Calculated properties

When ordered W<sub>0.5</sub>Mo<sub>1.5</sub>Nb (No. 65) is calculated with PET-OMat-S (machine-learned potential) (remark: without LO-TO splitting), the highest zone-center phonon frequency is 241 cm⁻¹.